zinc(II) oxide, zinc-site ruthenium, charge +3, spin 1/2, about Cs symmetry, nucleus: O with 3 Zn at 1.96 to 1.99 Å and 1 Ru at 2.08 Å, 2.08 Å from the atom with the most spin | DD-PBE0 on HSE06 geometries | isotropic ¹⁷O HFCC 3.29 MHz | ¹⁷O anisotropic HFCC A_aniso (A∥ = A_iso + 2A_aniso) -1.72 MHz | ¹⁷O CQ -2.18 MHz | net spin within the atom's Voronoi cell 0.004 electrons